Formula & System & Method & Remark & Result \\
\hline
OH-terminated amorphous Al2O3 (7.2 OH nm⁻²) & reaction O-H* + MoO2Cl2 → O-MoO2Cl* + HCl at a full inhibitor layer of trimethoxy(phenyl)silane (bound by SiPh(OMe)3 + H* → SiC8H11O2* + CH4O; 1.8 per nm²), 1.11 nm² of surface per supercell & r²SCAN+rVV10 & one patch of a glass that a learned potential made; the slab has a lower form & Bader charge of the reacting O atom at the transition state -1.49 e; Bader charge of the reacting H atom at the transition state 0.38 e; Bader charge of the reacting Mo atom at the transition state 2.65 e; Bader charge of the reacting Cl atom at the transition state -0.39 e \\
amorphous HfO2 with 6.7 OH per nm² & reaction O-[C3H9Si]* + LaCp3 → O-La(C5H5)2* + [C3H9Si]C5H5 (LaCp3 = tris(cyclopentadienyl)lanthanum) at a full inhibitor layer of (dimethylamino)trimethylsilane (bound by SiMe3(NMe2) + H* → SiC3H9* + C2H7N; 2.5 per nm²), 1.19 nm² cell & r²SCAN+rVV10 & one patch of a glass that a learned potential made & Bader charge of the reacting O atom at the transition state -1.37 e; Bader charge of the reacting Si atom at the transition state 2.85 e; Bader charge of the reacting La atom at the transition state 1.91 e; Bader charge of the reacting C atom at the transition state -0.49 e \\
OH-terminated amorphous SiO2 (4.1 OH nm⁻²) & reaction AlHMe2 → AlC2H6* + H* (AlHMe2 = hydridodimethylaluminium), 1.45 nm² of surface per supercell & r²SCAN+rVV10 & one patch of a glass that a learned potential made; the slab has a lower form & Bader charge of the reacting O atom at the transition state -1.71 e; Bader charge of the reacting Si atom at the transition state 3.33 e; Bader charge of the reacting Al atom at the transition state 2.35 e; Bader charge of the reacting H atom at the transition state -0.76 e \\